Formula & Functional & Work of interfacial separation [J m-2] & Shortest interatomic distance across the interface [Å] & Interfacial dipole [eV] \\
\hline
F-43m CdS(110) on Fd-3m ZnAl2O4(110) & r²SCAN+rVV10 & 1.05 & 2.28 & -0.364 \\
CaZrO$_{3}$(010)/BaTe(100) interface & r²SCAN+rVV10 & 0.698 & 2.61 & 0.187 \\
TiO$_{2}$(110) [P4$_{2}$/mnm]/CdCN$_{2}$(01-12) interface & r²SCAN+rVV10 & 0.626 & 1.99 & 1.07 \\
SrF$_{2}$(110)/MgTe$_{2}$O$_{5}$(110) interface, fit 2 & r²SCAN+rVV10 & 0.777 & 1.90 & -1.22 \\